## potassium tellurate(IV) [No. 147], Nd on the Te site (NdTe)
HSE06 results
remark: 4f levels left out
(+1/0) charge transition level above the VBM: 2.21 eV
(+1/0) charge transition level below the CBM: 2.55 eV
(0/-1) charge transition level above the VBM: 2.64 eV
(0/-1) charge transition level below the CBM: 2.12 eV

## bismuth indium sulfide Bi3In4S10 [No. 2], Cl on the S site (ClS), site 2i at 0.38 0.46 0.67
r²SCAN with HSE06 band edges results
remark: further charges may be stable
(+1/0) charge transition level above the VBM: 1.58 eV
(+1/0) charge transition level below the CBM: 0.00 eV

## monoclinic gallia, Bi on the Ga site (BiGa), site 4i at 0.34 0 0.19
DD-RSH-CAM results
remark: further charges may be stable
(+2/+1) charge transition level above the VBM: 2.94 eV
(+2/+1) charge transition level below the CBM: 2.79 eV
(+1/0) charge transition level above the VBM: 3.07 eV
(+1/0) charge transition level below the CBM: 2.66 eV

## wurtzite beryllia, H–F defect pair (H_i–F_O)
r²SCAN results
(+2/0) charge transition level above the VBM: 3.50 eV
(0/-2) charge transition level above the VBM: 7.79 eV

## lithium praseodymium oxide LiPrO2 [No. 14], Zr on the Pr site (ZrPr)
DD-RSH-CAM results
remark: further charges may be stable; 4f levels left out
(+1/0) charge transition level above the VBM: 5.26 eV
(+1/0) charge transition level below the CBM: 0.97 eV
(0/-1) charge transition level above the VBM: 5.45 eV
(0/-1) charge transition level below the CBM: 0.79 eV

## β-vanadia [No. 11], S on the O site (S_O), site 2e at 0.68 0.25 0.0
DD-RSH-CAM results
remark: further charges may be stable
(+4/+1) charge transition level above the VBM: 2.29 eV
(+4/+1) charge transition level below the CBM: 1.51 eV

## silver(I) nitrate [No. 161], Co on the Ag site (CoAg)
r²SCAN with HSE06 band edges results
remark: further charges may be stable
(+2/+1) charge transition level above the VBM: 0.30 eV
(+2/+1) charge transition level below the CBM: 3.28 eV
(+1/0) charge transition level above the VBM: 2.48 eV
(+1/0) charge transition level below the CBM: 1.10 eV

## YAgSe2 [P212121], Zr on Y's site
HSE06 results
(+1/0) charge transition level above the VBM: 1.36 eV
(+1/0) charge transition level below the CBM: 0.70 eV
(0/-1) charge transition level above the VBM: 2.01 eV
(0/-1) charge transition level below the CBM: 0.05 eV